Computed values

Crystal & Space group & Functional & Near-Fermi-level density of states (DOS, window half-width ≈ 0.2 eV) [states/eV per atom] & Fermi-surface average of v$_F$ [10⁵ m/s] \\
\hline
VIr3 & Pm-3m & GGA-PBEsol & 0.552 & 4.756 \\